Simulation summary

* CaSiN2 [I-42d]: HSE06 hybrid DFT IR intensity of the strongest mode (HSE06) 1267 km/mol per formula unit, HSE06 total integrated infrared absorption intensity per unit volume 98.10 km/mol per Å³, fraction of the total IR intensity in the strongest line (HSE06) 27 %, maximum phonon frequency ω_max at Γ (HSE06, no NAC) 936 cm^-1